DFT results

## aluminium arsenide (AlAs) [F4̄3m], aluminum recoil atom, 144-atom simulation box at 0 K, individual trajectory at recoil energy 9.95 eV, 4 bonded As neighbours, impulse along [0.34 0.92 -1] at 49° to the direction towards one of them, Al atom 3.9 Å forward along the recoil axis and 1.0 Å off it
r²SCAN molecular dynamics results
kinetic energy of the primary knock-on atom at 37.57 fs: 3.72 eV
kinetic energy of the primary knock-on atom at 55.51 fs: 1.62 eV
kinetic energy of the primary knock-on atom at 80.81 fs: 0.61 eV
kinetic energy of the primary knock-on atom at 124.64 fs: 0.57 eV
kinetic energy of the primary knock-on atom at 183.08 fs: 0.27 eV
kinetic energy of the primary knock-on atom at 270.73 fs: 0.09 eV